According to DFT (r2SCAN), Pb4InTe5 (I4/mmm, #139) has a density of 7.71 g/cm³, an energy above competing phases of 34 meV/atom, a cohesive energy of 2.97 eV/atom and a states at Fermi level of 0.13 per eV per atom.
According to DFT (r2SCAN), Na3MgTl4 (I4/mmm, #139) has a density of 7.24 g/cm³, an energy above competing phases of 18 meV/atom, a cohesive energy of 1.79 eV/atom and a states at Fermi level of 0.49 per eV per atom.